Computed values

| formula | space group | method | average distance between Zr and its 15 nearest neighbours [Å] | average distance between Hf and its 15 nearest neighbours [Å] |
|---|---|---|---|---|
| GaZr₃HfSi | C2 | r²SCAN | 3.231 | 3.229 |
| Zn₄Co₄Zr₃Hf | Cm | r²SCAN | 2.971 | 2.966 |